Calculated properties

Crystal; Case; Functional; Remark; Result
hydrogen-terminated silicon (111) with one Si-H bond per top-layer atom; etch step (*Si)SiH2Cl → *SiCl + SiH2(g) (SiH2 leaving), 1.15 nm² surface cell; HSE06-D3(BJ)//r2SCAN+rVV10; "its k-points omit Γ, so the gap may be too wide; the saddle covers only part of the step; the saddle may be that of another motion"; calculated energy gap Eg of the thin slab with its surface states at the transition state 1.70 eV
amorphous SiO2 surface with 1.4 free OH/nm²; etch step (*O)3Si(OH) + HF(g) → (*O)2SiF(OH) + *OH (HF breaking the Si-O back bond), scission of the 1.66 Å bond at the Si with starting Si-O bonds of 1.62, 1.63, 1.65 and 1.66 Å, in-plane cell area 1.45 nm²; HSE06-D3(BJ)//r2SCAN+rVV10; "one patch of a glass that a learned potential made; one site of one small amorphous model; the surface is metastable, as it has a lower form"; "calculated pre-reaction bandgap of the thin slab with surface states 6.90 eV; slab valence band maximum (VBM) including surface states, relative to vacuum, before reaction -8.95 eV; slab LUMO energy vs. vacuum before the reaction step -2.05 eV; calculated energy gap Eg of the thin slab with its surface states at the transition state 6.92 eV; calculated electronic gap of the thin slab model with surface-bound products, counting surface states 7.11 eV"